Computed values

DFT (LDA) gives V_Sn⁰ in hexagonal Pd1 Sn1 U1 (space group P6_3/mmc, No. 194) (supercell of 36 atoms) a mean density of states in a window of roughly ±0.4 eV centred on E_F of 1.729 states/eV per atom, a spin polarization P close to the Fermi level of 47.59 %, a M_tot per cell of 30 Bohr magnetons and a maximum site-projected spin moment of 1.961 Bohr magnetons.